DFT results

antipolar orthorhombic (Pbca) ZrO<sub>2</sub> with Si on 3.12% of cation sites and uncompensated O vacancies on 3.12% of O sites, no applied stress, one SQS realization with cell contents Zr<sub>31</sub>SiO<sub>62</sub>
functional: r²SCAN+rVV10
V per cation: 33.61 Å3

gas-phase ion-pair dissociation e⁻ + NbH<sub>4</sub> → NbH<sub>3</sub>⁺ + H⁻ + e⁻
functional: ωB97M-V//ωB97X-D3(BJ)
remark: not checked against measurements
0 K thermochemical limit for the reaction: 9.98 eV

interstitial F in amorphous In-Ga-Zn-O with an In:Ga:Zn atomic ratio of 1:3:6, mean over 3 sites with 3 Zn around the defect's anion, Fermi level at the conduction band minimum, against ½F2
functional: DFT-HSE06
remark: a learned potential made the glass; not checked against measurements
E^f (q = -1): -3.46 eV

interstitial Cl in amorphous InGaZnO4 of low density (5.53 g/cm³), at a site where it rests at charge -1 as a chloride ion, with Cl bonded to Ga at 2.37 Å, Zn at 2.43 Å, Fermi level at the conduction band minimum, against ½Cl2
functional: HSE06 (relaxed in HSE06)
remark: a learned potential made the glass; not checked against measurements; one site in one model
E^f (q = -1): -0.90 eV

amorphous In-Ga-Zn-O (In:Ga:Zn = 5:1:6), O atom (of those within 4 Å) whose 1s level changes most at an O vacancy holding one H (charge -1; with two electrons trapped on metals)
functional: r²SCAN ΔSCF
remark: not checked against measurements; a learned potential made the glass; most sites may ionize in a larger cell; some sites aren't minima in HSE06; some sites include a lasting rearrangement of the glass; most sites are probably less stable than at charge +1
1σ of the O 1s CLS (N = 12 sites): 0.47 eV

3C-carborundum [F-43m], titanium-on-carbon substitution (Ti<sub>C</sub>), 1E20 defects/cm3 of charge +2, Ti shifted off its lattice site (interstitial-like, adjacent vacancy), phonon scattering by carriers not included
functional: HSE06 (partly with r²SCAN force constants) + T-matrix and Boltzmann transport
remark: the same calculation in r2SCAN missed its lab check on dopants that give free carriers; the defect's scattering is probably a little low; may not be converged in the phonon mesh; from a small supercell, whose images affect the defect strongly
lattice thermal conductivity at 300 K with a boundary scattering length of 20 nm: 24.9 W/(m·K)
lattice thermal conductivity at 300 K with a boundary scattering length of 100 nm: 46.9 W/(m·K)
lattice thermal conductivity at 300 K with a boundary scattering length of 1000 nm: 78.7 W/(m·K)

free-standing wurtzite (P6_3mc) AlN(0001) slab with 6 cation layers, 2×2 supercell, 4 OH⁻ adsorbed on the positive surface and as many H⁺ on the negative surface per 33 Å² cell
functional: LDA on r²SCAN+rVV10 geometries
remark: not checked against measurements; unsure, as the film's gap is nearly or fully closed in r2SCAN+rVV10; includes the effect of the field from its faces' net charge
surface excess energy per unit area relative to the parent crystal and gaseous H<sub>2</sub>O at 0 K, averaged over both sides: -0.478 J/m^2
energy relative to bulk wurtzite (P63mc) and isolated H<sub>2</sub>O at 0 K: -82.9 meV per cation
total-energy change per pair of compensating surface charges, relative to the bare film, with H<sub>2</sub>O consumed (negative if favored): -4.356 eV

thermal ALD of RhAl on Al/Rh-terminated RhAl(110) from Rh(acac)(CO)2, then Al(CH3CH(CH2)CH3)3, doses: 10 Pa for 2 s then 100 Pa for 10 s, with 5 s purges, acac: acetylacetonate
functional: a mean-field microkinetic model on optB88-vdW//rev-vdW-DF2 (worse than guessing on published processes)
remark: this model missed its lab check; the model has no sink for the precursor's carbon, so any that stays limits growth; saturation is unsure, as dense layers rebuild the surface; no growth of RhAl, with solid C favoured; that may be false, as this functional puts deposition too far uphill
net Al atom uptake per ALD cycle at 100 °C: 0.00 atoms/nm²
net Rh atom uptake per ALD cycle at 100 °C: 0.00 atoms/nm²

isolated neutral Mo–Ta diatomic system, state: lowest found, energy reference: free atoms
functional: scalar-relativistic PBE0
remark: not checked against measurements; lacks spin-orbit coupling, which matters here
potential energy of interaction with the atoms 1.1 Å apart: 125.1 eV
potential energy of interaction with the atoms 1.2 Å apart: 73.68 eV
potential energy of interaction with the atoms 1.3 Å apart: 42.19 eV
potential energy of interaction with the atoms 1.4 Å apart: 22.83 eV
potential energy of interaction with the atoms 1.5 Å apart: 11.13 eV
potential energy of interaction with the atoms 1.6 Å apart: 4.331 eV

Se interstitial impurity inside a free-standing octahedral (1T) PtSe<sub>2</sub> monolayer
functional: r²SCAN+rVV10
remark: the same atoms are lower as another defect; such values missed their lab check
acceptor ionization energy (0/1-): 1.32 eV
E<sub>CBM</sub> - E(0/1-): 0.25 eV
absolute (0/-1) transition level (vacuum level = 0): -4.63 eV

Al<sub>2</sub>Y [Fd-3m], Al-rich by 0.2 at.%
functional: r²SCAN + dilute-defect thermodynamics
remark: this method missed its lab check on diffusion in compounds; a lower path may exist
effective activation energy for diffusion via the Y interstitial at 300 °C (formation + migration): 7.81 eV

Si(111) covered by 1 ML H (one per top Si atom), etch step (*Si)SiF3 + HF(g) + NH3(g) → *SiH + NH3(g) + SiF4(g) (HF breaking the last Si-Si back bond, with NH3 as the proton's relay; once the site has reacted with 2 HF), 1.15 nm² surface cell
functional: HSE06-D3(BJ)//r²SCAN+rVV10 with a CCSD(T) cluster correction
remark: r2SCAN+rVV10 missed its lab check on barriers
E<sub>a</sub> from the adsorbed state: 0.47 eV
relative energy of the transition state, with the separated reactants as zero: -0.33 eV
barrier for the reverse step, starting from the adsorbed products: 1.90 eV
overall energy barrier, desorption included (largest energy rise from any state to any later state): 0.47 eV

gaseous PbCl⁻, triplet, anion of: lead monochloride
functional: PBE0-D3(BJ)//ωB97X-D3(BJ)
remark: the singlet is spin-contaminated, so the true gap is probably about twice this
electronic energy difference (singlet minus triplet): 0.24 eV

aqueous conversion of [Fe(C3H6NO3)(H2O)4]²⁺ (octahedral, sextet, ligand bound by 1 alcohol O and 1 carboxyl O, protonated at amine N) to [Fe(C3H7NO3)(OH)(H2O)4]²⁺ (octahedral, sextet, ligand bound by 1 carboxyl O, protonated at alcohol O and amine N), balanced by liquid water; ligand, in any protonation state: L-serinate
functional: LC-ωPBE-D3(BJ)/SMD//B3LYP-D4 with no outer waters
remark: not checked against measurements
standard ΔG at 25 °C: 15.1 kJ/mol

the gas-phase dissociation TaMeCl2⁺ → TaCl2⁺ + CH3
functional: ωB97M-V//ωB97X-D3(BJ)
remark: not checked against measurements
ΔE<sub>diss</sub>(0 K): 3.68 eV

bare W(110), reaction Ru(tmm)(CO)3 → C7H5O3Ru* + H* (by C-H scission; Ru(tmm)(CO)3 = tricarbonyl(trimethylenemethane)ruthenium) at a full inhibitor layer of (dimethylamino)trimethylsilane (bound by SiMe3(NMe2) → SiC5H14N* + ½ H2; 2.0 per nm²), 1.48 nm² cell
functional: r²SCAN+rVV10
r‡(C–H) for the reacting atoms: 1.48 angstrom
r‡(H–W) for the reacting atoms: 1.86 angstrom
r‡(C–W) for the reacting atoms: 2.29 angstrom

Si dangling bond backed by two O and one Si near the SiO<sub>2</sub>/Si(110) interface, 1.4 Å into the amorphous SiO2 from interface 1, total charge 0, reaction: Si• + H2 → Si-H + H
functional: RPBE
remark: one path at one site in one model; the released atom ends up bonded, not free; the same calculation in HSE06 missed its lab check
ΔE<sub>IS</sub> vs. DB⁰ + H<sub>2</sub>(g): 0.38 eV
energy of the transition state with respect to the neutral dangling bond plus free H<sub>2</sub>: 1.40 eV
energy of the reaction-path end point relative to the neutral dangling bond and H<sub>2</sub> at infinite separation: 0.46 eV
ΔE<sub>rxn</sub> (separated reactants → separated products): 0.98 eV

gaseous SiF3O, name: trifluorosiloxy radical
functional: ωB97M-V//ωB97X-D3(BJ)
change in cation energy upon geometry optimization from the neutral structure: -1.01 eV
change in anion energy upon geometry optimization from the neutral structure: -0.78 eV

solid In(C7H14NOS)3 (C7H14NOS has SMILES CC(C)N(C(=O)[S-])C(C)C), molecular crystal, space group P-1, 2 formula units per primitive cell
functional: rev-vdW-DF2
remark: this method missed its lab check on differences between like compounds
change in zero-point vibrational energy (ZPVE) upon sublimation: -4.0 kJ/mol

silylation channel of the gas-phase MoCl<sub>4</sub> + Si<sub>2</sub>H<sub>6</sub> reaction leading to Mo(SiH<sub>3</sub>)Cl<sub>3</sub> + SiH<sub>3</sub>Cl
functional: ωB97M-V//ωB97X-D3(BJ)
remark: not checked against measurements
H(products) − H(reactants) at 298 K: -17.9 kJ/mol
Gibbs free energy of reaction at 100 °C and 1 bar: -21.8 kJ/mol
Gibbs free energy of reaction at 200 °C and 1 bar: -22.6 kJ/mol
Gibbs free energy of reaction at 300 °C and 1 bar: -23.3 kJ/mol
Gibbs free energy of reaction at 400 °C and 1 bar: -24.0 kJ/mol

H_i defect in amorphous In-Ga oxide, cation ratio In:Ga = 1:2, 180-atom cell, configuration 2, Fermi energy at the conduction band edge, ½H<sub>2</sub> reference
functional: DFT-r2SCAN
remark: a learned potential made the glass; the activation energy is too high, to judge by measurements
formation plus migration energy for long-range diffusion, from the lowest-energy site, charge state +1: 0.43 eV

Au (gold) [Fm-3m], Sb_Au at the (111) CTB, vs. its position in the bulk host
functional: PBEsol on rescaled r²SCAN geometries (VASP)
remark: not checked against measurements
segregation energy in a hexagonally stacked layer 0.0 Å from the fault centre: -0.071 eV
relative energy of the site with local cubic stacking at a distance of 2.4 Å from the middle of the fault: -0.060 eV

single Mn atom on freestanding pristine monolayer TiS<sub>2</sub> in the 1T phase
functional: HSE06+rVV10 on r²SCAN+rVV10 geometries
remark: not checked against measurements
E<sub>b</sub> for penetration through the sheet, from the landing site: 2.35 eV

amorphous In-Ga-Zn-O (In:Ga:Zn = 2:2:1), O atom (bonded to 1 In, 2 Ga and 1 Zn at 1.85 to 2.37 Å), quenched, defect-free, sample ID 7
functional: LAK on r²SCAN geometries
remark: such values missed their lab check; a learned potential made the glass; the sign means little, as η is near 1
C_Q (e²qQ/h) of ¹⁷O: 3.30 MHz

a-Si<sub>3</sub>N<sub>4</sub> slab terminated by NH<sub>2</sub> (4.3 nm⁻²) and NH (4.3 nm⁻²), reaction N-H* + Ru(tmm)(CO)3 → N-Ru(CO)3(tmm·H)* (Ru(tmm)(CO)3 = tricarbonyl(trimethylenemethane)ruthenium) at a full inhibitor layer of butanoic acid (bound by nPrCOOH + NH2* → C4H7O2* + NH3; 4.3 per nm²), 1.16 nm² supercell
functional: r²SCAN+rVV10
remark: not checked against measurements; from a constrained structure, not a true saddle; its edge-sharing tetrahedra may be unusually reactive; one patch of a glass that a learned potential made; the slab has a lower form; the true top may be higher
transition-state level, with the zero of energy at the separated reactants: 1.89 eV
activation barrier relative to the adsorbed state: 2.45 eV
change in transition-state energy on inhibition, inhibited minus uninhibited, most favourable site on each surface: 1.51 eV

Ir (iridium) [Fm-3m], In_Ir at the ISF on the (111) plane
functional: DFT-r2SCAN
remark: this method missed its lab check
Δγ per 1% of sites (dilute random solution estimate): -20.2 mJ/m²

the gas-phase reaction Hf(NMe2)3(O2CH) → HfH(NMe2)3 + CO2
functional: ωB97M-V//PBE0-D3(BJ)
remark: not checked against measurements
molar enthalpy of reaction, Δ_rH_m, at 298 K: 178.4 kJ/mol
Gibbs free energy change of the reaction at 298 K and 1 bar: 136 kJ/mol
Gibbs free energy change of the reaction at 500 K and 1 bar: 105 kJ/mol
Gibbs free energy change of the reaction at 700 K and 1 bar: 75 kJ/mol

aqueous acid attack by H<sub>3</sub>O⁺ on cluster-modeled SiCN (Si(OH)<sub>3</sub>-NHSi(CH<sub>3</sub>)<sub>3</sub>) with hydrolytic Si-N bond rupture, plus 3 explicit H2O, etchant conc. 1 M, proceeding associatively
functional: ωB97M-V/SMD//B3LYP-D4
remark: this method missed its lab check
relative electronic energy of the pre-reactive complex (separated reactants set to zero): -73.7 kJ/mol
E<sub>el</sub>(adduct intermediate) − E<sub>el</sub>(separated reactants): -73.0 kJ/mol
E<sub>elec</sub> of transition state TS2 (Si–N cleavage with 2-fold H transfer) relative to the sum of the isolated reactant energies: -33.8 kJ/mol
product complex (PC) electronic energy relative to infinitely separated reactants: -130.4 kJ/mol

50 cat.% Zr-doped tetragonal HfO<sub>2</sub> (P42/nmc), dopants filling adjacent cation planes in turn normal to the polar-phase c axis, no external stress, supercell composition Hf<sub>16</sub>Zr<sub>16</sub>O<sub>64</sub>
functional: r²SCAN+rVV10
average effective coordination number of Zr: 6.7
average bond distance of Zr to its bonded neighbors: 2.155 angstrom
average effective coordination number of Hf: 6.6
average bond distance of Hf to its bonded neighbors: 2.140 angstrom
average effective coordination number of O: 3.3
average bond distance of O to its bonded neighbors: 2.148 angstrom

SiCl2F2 adsorbed on Si-terminated IrSi(011) (axes b < a < c)
functional: rev-vdW-DF2
remark: this method missed its lab check on binding energies
harmonic Gibbs free energy of adsorption at 10 Pa and 200 °C: 0.83 eV
harmonic Gibbs free energy of adsorption at 10 Pa and 300 °C: 1.06 eV
harmonic Gibbs free energy of adsorption at 10 Pa and 400 °C: 1.29 eV

amorphous Ga-Zn oxide (Ga:Zn = 2:1), Ga atom (bonded to 4 O; 2.62 Å from the defect) at interstitial H (charge -1; as a hydroxyl; nearest metals Ga at 2.4 Å, Ga at 2.4 Å, Ga at 2.5 Å, Ga at 2.5 Å and Ga at 2.6 Å)
functional: DFT-r2SCAN
remark: not checked against measurements; a learned potential made the glass; metals trap two of the electrons, and in HSE06 such forms are almost never as stable as charge +1; without the cell's charged background, about 0.2 eV higher per unit of positive charge; with the core hole its sign may differ
initial-state Ga 1s core-level binding energy shift relative to the Ga average in the defect-free film: 0.09 eV
initial-state Ga 1s core-level binding energy shift relative to the same atom in the defect-free structure: 0.28 eV

gaseous PHEt⁺, singlet, rearranged, cation of: ethylhydridophosphorus
functional: ωB97X-D3(BJ)
distance between the closest pair of phosphorus and hydrogen atoms: 1.415 angstrom
distance between the closest pair of phosphorus and carbon atoms: 1.808 angstrom